Calculated properties

[transition-state theory on r²SCAN+rVV10] α-cristobalite SiO2(101) with 4.9 single silanols per nm², reaction O-AlMe2* + N2H4 → O-AlMe(NHNH2)* + CH4 (co-reactant's ligand exchange; following O-H* + AlMe3 → O-AlMe2* + CH4; the grafted Al is bonded to one O and one OH of the surface), 1.63 nm² cell (remark: this method missed its lab check on barriers): lg(k/s⁻¹), adsorbed state → TS, at 100 °C = 2.4, lg(k/s⁻¹), adsorbed state → TS, at 200 °C = 4.4, lg(k/s⁻¹), adsorbed state → TS, at 300 °C = 5.7, lg(k/s⁻¹), adsorbed state → TS, at 400 °C = 6.6
[HSE06] interstitial C near the interface of SiO2 on 4H-SiC(11-20), 0.9 Å into the amorphous SiO2 from interface 1, bonded to 1 C + 1 O at charge +2, bonded to 1 O at charge -2 (remark: one site in one model; this method missed its lab check): isotropic O-17 hyperfine coupling constant of the atom with the largest spin density, charge state +1 = -37.5 MHz
[ωB97M-V//ωB97X-D3(BJ)] gas-phase dissociation P(SiH3)3⁺ → P(SiH3)2⁺ (rearranged) + SiH3 (remark: not checked against measurements): dissociation energy D_0 = 2.28 eV
[rev-vdW-DF2//r²SCAN+rVV10] clean (0001) facet of Ru, reaction SiMe2(C2H4CF3)(NMe2) → C7H15F3NSi* + H* (by C-H scission; SiMe2(C2H4CF3)(NMe2) = (dimethylamino)dimethyl(3,3,3-trifluoropropyl)silane), A = 1.01 nm² per cell (remark: not checked against measurements): reaction energy from the separated reactants to the adsorbed products, with the surface annealed = -1.96 eV
[r2SCAN] InGaZnO4 in the amorphous state, Zn atom (bonded to 5 O at 1.94 to 2.24 Å), defect-free, melt-quenched sample 6 (remark: such values missed their lab check; a learned potential made the glass): C_Q (e²qQ/h) of ⁶⁷Zn = -19.7 MHz, asymmetry parameter η of the electric field gradient tensor = 0.50
[PBEsol] interstitial H in a heterostructure of monoclinic HfO2(010) between TiN(001) electrodes carrying 7.5 extra O per square nanometre, 2.1 Å from the outermost atomic plane of the electrode at interface 1, 9.4×10¹³ cm⁻² (remark: one site in one model; its own relaxation would lower it; not checked against measurements): formation energy at the Fermi energy of the electrode, using the H2 molecule as the chemical potential reference = -0.74 eV
[LDA] rs-Al0.67Sc0.33N doped with 4.17 cation% Mg and 4.17 anion% O, fully relaxed, single Al30Sc16Mg2N46O2 SQS (remark: the same calculation in r2SCAN+rVV10 missed its lab check): ΔE vs. wurtzite (B4) = -0.8 meV per formula unit
[r²SCAN+rVV10 on r²SCAN geometries] bare W(100), one impact of a neutral 25 eV He atom, incident along the normal, on a line that passes 0.35 Å from W 1.5 Å below the top and 1.87 Å from W 3.1 Å below the top, slab at 0 K, at the moment of the greatest force on the projectile (remark: not checked against measurements; one trajectory, not a mean): potential energy referenced to the undisturbed surface and a distant projectile = 21.61 eV
[RPBE//r²SCAN+rVV10] Cl-covered Nb(110) (4.9 Cl atoms per nm² on the terrace), etch step *NbCl2 + *Cl → NbCl3(g) (the Nb is an adatom, and takes Cl from the terrace), surface area of 1.23 nm² per cell (remark: not checked against measurements; the saddle may be that of another motion): activation barrier = 0.48 eV, reverse reaction barrier with the products still adsorbed = 0.28 eV
[transition-state theory on RPBE//r²SCAN+rVV10] H-covered 4H-SiC(000-1) with bilayer steps, reaction SiHCl(g) + H* → SiH2Cl* (insertion in a surface bond) at a surface Si atom at a step's edge, 2.62 nm² cell (remark: not checked against measurements): log10(rate/s⁻¹) per free site from the gas at 1 Torr, 1100 °C = 0.6, log10(rate/s⁻¹) per free site from the gas at 1 Torr, 1350 °C = 0.9, log10(rate/s⁻¹) per free site from the gas at 1 Torr, 1600 °C = 1.1
[RPBE//r²SCAN+rVV10] pristine GaN(10-10) after adsorption of 2.0 HCl/nm², reaction HCl(g) → HCl(surface, split or whole), surface area of 0.99 nm² per cell (remark: not checked against measurements): average reaction energy from zero to this coverage = -2.67 eV, mean energy of reaction for raising the coverage from 1.0 per nm² to this value = -2.84 eV
[transition-state theory on r²SCAN+rVV10] single Al adatom at an In-substituted B-type step of Al(111), with every second edge atom replaced by In (remark: this method missed its lab check on barriers; the adatom is metastable, as it's lower once it enters or rearranges the surface; the added element's arrangement is assumed; only a scale, as the barrier is under 3 kT): terrace hopping rate per path at 100 °C = 2.1e+11 s⁻¹, terrace hopping rate per path at 250 °C = 4.4e+11 s⁻¹, terrace hopping rate per path at 400 °C = 6.6e+11 s⁻¹
[PBEsol on rescaled r²SCAN geometries] AuAl2 [Fm-3m, #225], F at a vacancy trap on the Al sublattice (remark: not checked against measurements; it has a very soft mode at the vacancy, so its vibrations are rough): log10 of the vacancy-to-host-atom ratio at which half of the fluorine is trapped at 100 °C = -12.5, log10 of the vacancy-to-host-atom ratio at which half of the fluorine is trapped at 400 °C = -7.1, log10 of the vacancy-to-host-atom ratio at which half of the fluorine is trapped at 800 °C = -4.5
[r²SCAN+rVV10] adsorbed ClF3 on clean NiAl(110), coverage 1.08 per nm², reacted: split into Cl (on Al and Ni) and 3 × F (on Al), 3 Cl-F bonds opened: d_min(Cl_ads-Ni_surf) = 2.29 Å, d_min(Cl_ads-Al_surf) = 2.34 Å, d_min(F_ads-Al_surf) = 1.65 Å
[r²SCAN+rVV10] tetragonal (P42/nmc) Hf0.5Zr0.5O2:Er with Er at a cation-site fraction of 6.25% and compensating V_O at an O-site fraction of 1.56%, Hf15Zr15Er2O63 SQS supercell, one configuration, matched to the polar phase's (001) plane at 0% biaxial strain, own lowest-energy orientation (remark: not checked against measurements; the tetragonal cell is distorted, and is tetragonal only on average; 4f levels left out): calculated bandgap energy (counting any defect levels) = 4.63 eV
[scalar-relativistic r²SCAN] Be–Ru pair (neutral atoms, isolated), lowest-lying electronic state obtained: E_HOMO at R = 1.5 Å = -4.88 eV, E_HOMO at R = 1.6 Å = -4.65 eV, E_HOMO at R = 1.8 Å = -4.34 eV